* bixbyite In2O3 [Ia-3], Mg on In's site next to Sn on In's site, charge +1, spin 1/2, on the In site with 6 O at a mean 2.18 Å and the In site with 6 O at a mean 2.19 Å, about C1 symmetry: DD-PBE0 on HSE06 geometries sum of In atomic spin populations -0.02 electrons, sum of Mg atomic spin populations -0.01 electrons, sum of O atomic spin populations 1.03 electrons, sum of Sn atomic spin populations 0.00 electrons